Simulation summary

yttrium zinc silicide (Y2ZnSi) (space group P4/mmm, #123) | HSE06 hybrid DFT | formation energy: -0.5 eV atom⁻¹
calcium ruthenium copper silicide (CaRuCuSi2) (space group F222, #22), atomic ordering with I-4m2 symmetry | r2SCAN meta-GGA | DOS near EF (about ±0.4 eV): 0.514 states/eV per atom